Computed values

Sc₆Ni₅Ru in No. 65 was studied in r²SCAN, where its average QTAIM charge of Sc equals 1.49 e, its average QTAIM charge of Ni equals -1.42 e and its average QTAIM charge of Ru equals -1.84 e.
Co₂Pd₂Pt in No. 71 was studied in r²SCAN, where its average QTAIM charge of Co equals 0.54 e, its average QTAIM charge of Pd equals -0.22 e and its average QTAIM charge of Pt equals -0.64 e.
Pb₃GeBr₆Cl₂ in No. 12 was studied in r²SCAN+rVV10, where its average QTAIM charge of Pb equals 1.26 e, its average QTAIM charge of Ge equals 1.02 e, its average QTAIM charge of Br equals -0.57 e and its average QTAIM charge of Cl equals -0.68 e.
Within r²SCAN, Co3NiAs12 in R-3 is found to have an average QTAIM charge of Co of 0.14 e, an average QTAIM charge of Ni of 0.10 e and an average QTAIM charge of As of -0.04 e.
Within r²SCAN, TiPt12Ga3 in P4/mmm is found to have an average QTAIM charge of Ti of 1.71 e, an average QTAIM charge of Pt of -0.39 e and an average QTAIM charge of Ga of 0.98 e.
Sc₆SbP₃S₂ in No. 12 was studied in r²SCAN, where its average QTAIM charge of Sc equals 1.67 e, its average QTAIM charge of Sb equals -1.50 e, its average QTAIM charge of P equals -1.85 e and its average QTAIM charge of S equals -1.49 e.
Within r²SCAN+U, AgFeF₄ in No. 53 is found to have an average QTAIM charge of Ag of 0.82 e, an average QTAIM charge of Fe of 2.15 e and an average QTAIM charge of F of -0.74 e.
Within r²SCAN, Na₂Al₂As₃ in No. 14 is found to have an average QTAIM charge of Na of 0.84 e, an average QTAIM charge of Al of 2.00 e and an average QTAIM charge of As of -1.90 e.
Ca₂AcSnN in No. 123 was studied in r²SCAN+rVV10, where its average QTAIM charge of Ca equals 1.36 e, its average QTAIM charge of Ac equals 1.61 e, its average QTAIM charge of Sn equals -2.31 e and its average QTAIM charge of N equals -2.03 e.
Ba4SrH10 in R-3m was studied in r²SCAN, where its average QTAIM charge of Ba equals 1.47 e, its average QTAIM charge of Sr equals 1.55 e and its average QTAIM charge of H equals -0.74 e.
Within r²SCAN+rVV10, Ba6IrTe2I3 in C2/m is found to have an average QTAIM charge of Ba of 1.27 e, an average QTAIM charge of Ir of -2.26 e, an average QTAIM charge of Te of -1.42 e and an average QTAIM charge of I of -0.85 e.
Within r²SCAN, Rh₂Cm₂O₇ in No. 227 is found to have an average QTAIM charge of Rh of 1.63 e, a ⟨q_Bader⟩(Cm) of 2.16 e and an average QTAIM charge of O of -1.08 e.
LaNiC₂ in No. 9 was studied in r²SCAN, where its average QTAIM charge of La equals 1.63 e, its average QTAIM charge of Ni equals 0.13 e and its average QTAIM charge of C equals -0.88 e.
Sc₂Ru₃Zn in No. 166 was studied in r²SCAN, where its average QTAIM charge of Sc equals 1.55 e, its average QTAIM charge of Ru equals -0.97 e and its average QTAIM charge of Zn equals -0.17 e.
LiAg2MnCl6 in P1 was studied in r²SCAN+U, where its average QTAIM charge of Li equals 0.91 e, its average QTAIM charge of Ag equals 0.73 e, its average QTAIM charge of Mn equals 1.48 e and its average QTAIM charge of Cl equals -0.64 e.
Within r²SCAN, SrAgGaSn₂ in No. 119 is found to have an average QTAIM charge of Sr of 1.44 e, an average QTAIM charge of Ag of -0.46 e, an average QTAIM charge of Ga of -0.14 e and an average QTAIM charge of Sn of -0.42 e.
Within r²SCAN, ScHfRuAl in No. 99 is found to have an average QTAIM charge of Sc of 1.46 e, an average QTAIM charge of Hf of 1.25 e, an average QTAIM charge of Ru of -1.80 e and an average QTAIM charge of Al of -0.90 e.
Mg₂Pd₈Se in No. 71 was studied in r²SCAN, where its average QTAIM charge of Mg equals 1.61 e, its average QTAIM charge of Pd equals -0.39 e and its average QTAIM charge of Se equals -0.07 e.
Within r²SCAN, TlNO₃-II in No. 144 is found to have an average QTAIM charge of Tl of 0.88 e, an average QTAIM charge of N of 0.89 e and an average QTAIM charge of O of -0.59 e.
Within r²SCAN, ordered LaIn₀.₅Ga₁.₅ in No. 69 is found to have an average QTAIM charge of La of 1.46 e, an average QTAIM charge of In of -0.75 e and an average QTAIM charge of Ga of -0.73 e.
DyIr₃B₂ in No. 191 was studied in r²SCAN, where its average QTAIM charge of Dy equals 1.72 e, its average QTAIM charge of Ir equals -0.60 e and its average QTAIM charge of B equals 0.05 e.
RbNa₂In₃I₆ in No. 12 was studied in r²SCAN+rVV10, where its average QTAIM charge of Rb equals 0.81 e, its average QTAIM charge of Na equals 0.87 e, its average QTAIM charge of In equals 0.63 e and its average QTAIM charge of I equals -0.74 e.
Li2CmMo4PoO16 in P-4 was studied in r²SCAN, where its average QTAIM charge of Li equals 0.94 e, its ⟨q_Bader⟩(Cm) equals 2.26 e, its average QTAIM charge of Mo equals 2.70 e, its average QTAIM charge of Po equals 2.51 e and its average QTAIM charge of O equals -1.09 e.
Ba₃(PO₄)₂ in No. 14 was studied in r²SCAN, where its average QTAIM charge of Ba equals 1.67 e, its average QTAIM charge of P equals 3.85 e and its average QTAIM charge of O equals -1.59 e.
Within r²SCAN+rVV10, PbCdInBr₅ in No. 15 is found to have an average QTAIM charge of Pb of 1.21 e, an average QTAIM charge of Cd of 1.03 e, an average QTAIM charge of In of 0.77 e and an average QTAIM charge of Br of -0.60 e.
Within r²SCAN, CaY₃Pt₄ in No. 139 is found to have an average QTAIM charge of Ca of 1.36 e, an average QTAIM charge of Y of 1.76 e and an average QTAIM charge of Pt of -1.66 e.
Within r²SCAN+rVV10, Rb₄PaU₃S₈ in No. 166 is found to have an average QTAIM charge of Rb of 0.78 e, an average QTAIM charge of Pa of 2.07 e, an average QTAIM charge of U of 1.88 e and an average QTAIM charge of S of -1.35 e.
Within r²SCAN, SrAg(SO₄)₂ in No. 2 is found to have an average QTAIM charge of Ag of 1.19 e, an average QTAIM charge of Sr of 1.73 e, an average QTAIM charge of S of 4.05 e and an average QTAIM charge of O of -1.38 e.
Ni₁₅CuAl₄ in No. 123 was studied in r²SCAN, where its average QTAIM charge of Ni equals -0.55 e, its average QTAIM charge of Cu equals 0.04 e and its average QTAIM charge of Al equals 2.06 e.
scheelite-type BaMoO4 in I41/a was studied in r²SCAN, where its average QTAIM charge of Ba equals 1.69 e, its average QTAIM charge of Mo equals 2.72 e and its average QTAIM charge of O equals -1.10 e.
Ag₃OF in No. 12 was studied in r²SCAN, where its average QTAIM charge of Ag equals 0.57 e, its average QTAIM charge of O equals -0.99 e and its average QTAIM charge of F equals -0.73 e.
Within r²SCAN, Ta₄Sn in No. 12 is found to have an average QTAIM charge of Ta of 0.16 e and an average QTAIM charge of Sn of -0.63 e.